- RhNiZn2 (P4/mmm): GGA-PBEsol electronic density of states near the Fermi level (within about 0.2 eV) 0.340 states/eV per atom, mean Fermi velocity ⟨v_F⟩ 5.335 10⁵ m/s, Voigt–Reuss–Hill shear modulus 78.48 GPa, Young's modulus (Voigt–Reuss–Hill average) 206.5 GPa, elastic constant C11 313.7 GPa, elastic constant C12 82.17 GPa
- Pd5Cd (P2/m): OFR2 computed band gap E_g 0.00 eV
- Si5C3SnGe (Cm): GGA-PBEsol compression modulus 119 GPa
- Zr6WPt (I4/mmm): GGA-PBEsol electronic density of states near the Fermi level (within about 0.2 eV) 1.091 states/eV per atom